Computed values

Sb5Sn (R32) (on the lattice of Au5Sn) was studied in DFT-PBEsol, where its electronic density of states near the Fermi level (within about 0.2 eV) equals 0.466 states/eV per atom.
Within MACE-MPA-0 (machine-learned potential), Ni4InGa (P-6m2) is found to have an elastic constant C44 of 18.39 GPa.